r2SCAN on HSE06 geometries run on zinc-blende GaAs (F-43m), O on As's site next to Te on As's site, charge +1, spin 1/2, about C1 symmetry, nucleus: As with 4 Ga at 2.42 to 2.46 Å, 2.46 Å from the atom with the most spin (remark: this charge is never the stable one) finished: CQ(⁷⁵As) = -17.7 MHz, Voronoi spin population of the atom = 0.053 electrons